Computed values

With DFT-r2SCAN, we obtain for Na6(PO4)2·H2O (C2/c) a 1s orbital population per H atom (occupied states) of 0.4, a centroid of the occupied H 1s PDOS (E_VBM = 0) of -7.09 eV, a 3p orbital population per P atom (occupied states) of 1.1, a centroid of the occupied P 3p PDOS (E_VBM = 0) of -4.35 eV, a 2p orbital population per O atom (occupied states) of 5.1 and a centroid of the occupied O 2p PDOS (E_VBM = 0) of -2.20 eV.
Calculations on Sn3Ta2Sc4C3 (C2/c) with DFT-r2SCAN yield a 3d orbital population per Sc atom (occupied states) of 1.9, a Sc 3d-band center vs. E_F (occupied states) of -2.47 eV, a 5d orbital population per Ta atom (occupied states) of 3.9, a 5s orbital population per Sn atom (occupied states) of 1.5, a Sn 5s-band center vs. E_F (occupied states) of -7.53 eV and a 5p orbital population per Sn atom (occupied states) of 2.9.
Calculations on SnInNa2Cl5 (Cmc2_1) with r²SCAN+rVV10 yield a 3p orbital population per Cl atom (occupied states) of 5.6 and a centroid of the occupied Cl 3p PDOS (E_VBM = 0) of -2.84 eV.
With DFT-r2SCAN, we obtain for Sr6Ga2Bi (Immm) a 6p orbital population per Bi atom (occupied states) of 4.8 and a Bi 6p-band center vs. E_F (occupied states) of -2.21 eV.
With DFT-r2SCAN, we obtain for UCuPO (P4/nmm) a 6d orbital population per U atom (occupied states) of 1.9, a centroid of the occupied U 6d PDOS (E_VBM = 0) of -5.03 eV, a 5f orbital population per U atom (occupied states) of 2.9, a centroid of the occupied U 5f PDOS (E_VBM = 0) of -1.13 eV, a 3d orbital population per Cu atom (occupied states) of 9.7 and a centroid of the occupied Cu 3d PDOS (E_VBM = 0) of -3.67 eV.
With DFT-r2SCAN, we obtain for Ta2O9Te2 (P2_1/c) a 2p orbital population per O atom (occupied states) of 4.9 and a centroid of the occupied O 2p PDOS (E_VBM = 0) of -2.31 eV.
With DFT-r2SCAN, we obtain for LiBa3PtO6 (R-3c) a 5p orbital population per Ba atom (occupied states) of 5.8, a Ba 5p-band center vs. E_F (occupied states) of -11.22 eV, a 5d orbital population per Pt atom (occupied states) of 7.4, a Pt 5d-band center vs. E_F (occupied states) of -4.30 eV, a 2p orbital population per O atom (occupied states) of 5.2 and an O 2p-band center vs. E_F (occupied states) of -2.29 eV.
With DFT-r2SCAN, we obtain for Y3ScMg (C2/m) a 4d orbital population per Y atom (occupied states) of 2.2, an Y 4d-band center vs. E_F (occupied states) of -1.02 eV, a 3d orbital population per Sc atom (occupied states) of 1.7 and a Sc 3d-band center vs. E_F (occupied states) of -0.80 eV.
Calculations on NiLa2GeO6 (P2_1/c) with r²SCAN+U yield a 4s orbital population per Ge atom (occupied states) of 0.6, a centroid of the occupied Ge 4s PDOS (E_VBM = 0) of -7.71 eV, a 4p orbital population per Ge atom (occupied states) of 0.9, a centroid of the occupied Ge 4p PDOS (E_VBM = 0) of -4.77 eV, a 2p orbital population per O atom (occupied states) of 4.9 and a centroid of the occupied O 2p PDOS (E_VBM = 0) of -2.43 eV.
With DFT-r2SCAN, we obtain for scheelite-type TcRbO4 a 4p orbital population per Rb atom (occupied states) of 6.0, a centroid of the occupied Rb 4p PDOS (E_VBM = 0) of -7.44 eV, a 4d orbital population per Tc atom (occupied states) of 4.2, a centroid of the occupied Tc 4d PDOS (E_VBM = 0) of -3.86 eV, a 2p orbital population per O atom (occupied states) of 4.7 and a centroid of the occupied O 2p PDOS (E_VBM = 0) of -1.49 eV.
With r²SCAN+rVV10, we obtain for C6H10Cu4I4N8S2 (P-1) a 3d orbital population per Cu atom (occupied states) of 9.8, a centroid of the occupied Cu 3d PDOS (E_VBM = 0) of -1.46 eV, a 2p orbital population per C atom (occupied states) of 2.6, a centroid of the occupied C 2p PDOS (E_VBM = 0) of -6.95 eV, a 2p orbital population per N atom (occupied states) of 2.7 and a centroid of the occupied N 2p PDOS (E_VBM = 0) of -6.31 eV.
With DFT-r2SCAN, we obtain for Al3Au2Ca2 (C2/m) a 5d orbital population per Au atom (occupied states) of 9.6, an Au 5d-band center vs. E_F (occupied states) of -5.63 eV, a 3p orbital population per Al atom (occupied states) of 2.7 and an Al 3p-band center vs. E_F (occupied states) of -3.05 eV.